First-principles data

According to r2SCAN+rVV10, the etch step Cl2(g) → Cl (on a further Si) + Cl (on the site's own Si and its neighbour Si), with the surface's Si-Si parted (the first reaction of Cl2 near the Si-H end group's bond of (*Si)2(*SiH)SiH) on H-terminated Si(100)-(2×1), one H per dimer atom (periodic surface cell, 1.18 nm² in area) has a zero-point correction to the activation barrier from the adsorbed state of -0.01 eV, a zero-point correction to the apparent activation barrier, measured from the separated reactants of 0.00 eV, a zero-point energy change upon adsorption prior to reaction of 0.01 eV and a ZPE correction to the reaction energy (separated reactants → product) of 0.04 eV. At the r2SCAN+rVV10 level, the etch step (*O)2SiF2 + HBr(g) → (*O)SiBrF2 + *OH (HBr breaking the Si-O back bond; once the site has reacted with 1 HF) on a-SiO2 (4.1 OH/nm²) (Si site with initial bond lengths Si-F 1.57, 1.58 Å and Si-O 1.60, 1.61 Å, breaking the 1.61 Å bond, 1.45 nm² cell) (remark: one patch of a glass that a learned potential made; one site of one small amorphous model; the surface is metastable, as it has a lower form) shows a ZPE correction to the activation energy from the adsorbed state of 0.02 eV, a ZPE(TS) − ZPE(separated reactants) of 0.06 eV, a zero-point energy term in the adsorption energy of the pre-reaction complex of 0.04 eV and a zero-point energy correction to the reaction energy relative to the separated reactants of 0.12 eV.